single C adatom per surface supercell on Al-terminated θ-phase CuAl₂(001), 144 Å² surface supercell | r2SCAN (remark: not checked against measurements) | k∥-conserving fraction of electron reflection 0.75 | fraction of electron reflection that is interband 0.26